Computed values

[LAK on r2SCAN geometries] amorphous In-Ga oxide (In:Ga = 1:5), Ga atom (neighbours O at 1.81, 1.85, 1.87 and 1.89 Å; nearest metal Ga at 3.10 Å; 4.29 Å from the defect) at an O vacancy (charge +1; the missing O was bonded to 4 Ga; nearest metals Ga at 1.9 Å, Ga at 2.1 Å, Ga at 2.4 Å, Ga at 2.4 Å and Ga at 3.2 Å) (remark: not checked against measurements; a learned potential made the glass; the isotropic part lacks core polarization; this form is never the stable one in HSE06): isotropic ⁶⁹Ga hyperfine coupling = 92.0 MHz, principal ⁶⁹Ga hyperfine value (smallest in size) = 88.0 MHz, principal ⁶⁹Ga hyperfine value (middle in size) = 89.0 MHz, principal ⁶⁹Ga hyperfine value (largest in size) = 98.0 MHz
[HSE06 on r2SCAN geometries] amorphous gallium-zinc oxide (2:1 Ga:Zn), Ga atom (neighbours O at 1.86, 1.87, 1.87 and 1.89 Å; H at 1.95 Å; nearest metal Ga at 2.72 Å; 1.95 Å from the defect) at an O vacancy holding two H (charge +1; as two H on metals; the missing O was bonded to 2 Ga and 2 Zn; nearest metals Ga at 2.2 Å, Zn at 2.4 Å, Ga at 2.4 Å, Zn at 2.6 Å and Ga at 3.6 Å) (remark: a learned potential made the glass; this method's Ga and In couplings were 30 to 70% too small in two measured radicals; the isotropic part lacks core polarization; this form is never the stable one in HSE06): isotropic ⁶⁹Ga hyperfine coupling = -188 MHz, principal ⁶⁹Ga hyperfine value (smallest in size) = -174 MHz, principal ⁶⁹Ga hyperfine value (middle in size) = -191 MHz, principal ⁶⁹Ga hyperfine value (largest in size) = -197 MHz